Compound	Symmetry	System	Theory	Remark	Result
polar orthorhombic HfO2	No. 29	point defect Si_{O}, Wyckoff 4a site, coordinated by 3 Hf and 1 O, mean neighbour distance 2.21 Å	DFT-r2SCAN	-	Si–O nearest-neighbour bond length for charge 0 1.82 Å; distance of the Si atom from the lattice site, charge 0 0.84 Å; Si–Hf nearest-neighbour bond length for charge -2 2.40 Å; distance of the Si atom from the lattice site, charge -2 0.76 Å
COS adsorbed on Ru(0001), with a full layer of H in fcc hollows	-	coverage 0.99 per nm², intact	r2SCAN+rVV10	not checked against measurements; partly dissociated, with a bond stretched by over 18%; at best metastable, as a reacted form is lower in r2SCAN+rVV10	adsorbate binding energy Eb (more negative = stronger binding) -0.28 eV
clean α-Al2O3(0001)	-	etch step *AlF + HF(g) → *AlF-F + H (on 1 O) (HF splitting its H-F bond; once the site has reacted with 1 HF), 1.37 nm² surface cell	transition-state theory on ωB97M-V//r2SCAN+rVV10	not checked against measurements; a barrierless path may exist	log10 r (r in s⁻¹ per free site) from the gas phase at 1 Torr, 250 °C 2.1; log10 r (r in s⁻¹ per free site) from the gas phase at 1 Torr, 600 °C 2.0; log10 of the first-order rate constant in s⁻¹ for reaction of the adsorbed reactant at 25 °C 2.1; log10 of the first-order rate constant in s⁻¹ for reaction of the adsorbed reactant at 250 °C 6.2; log10 of the first-order rate constant in s⁻¹ for reaction of the adsorbed reactant at 600 °C 8.3
Kr–Ag pair (neutral atoms, isolated)	-	lowest-lying state found, measured from the free-atom dissociation limit	scalar-relativistic ωB97M-V	not checked against measurements	interaction energy at a separation of 0.7 Å 838.4 eV; interaction energy at a separation of 0.8 Å 516.5 eV; interaction energy at a separation of 0.9 Å 316.5 eV; interaction energy at a separation of 1 Å 195.9 eV; interaction energy at a separation of 1.1 Å 124.0 eV; interaction energy at a separation of 1.2 Å 80.34 eV